Computed values

formula & space group & theory & result \\
\hline
tetragonal SrAg4In8 & I4/mmm & r2SCAN & mean interband ε″ (800–2500 nm) 74 \\
TlBa2BiO6 & C2/m & r2SCAN & formation energy from the elements -1.86 eV/atom \\